Simulation summary

Compound; Space group; Theory; Hole mass (along c) [m_e]; Hole mass (along a) [m_e]
orthorhombic Ca₃GeSe₄; Pmm2; r2SCAN+rVV10; 0.29; 0.50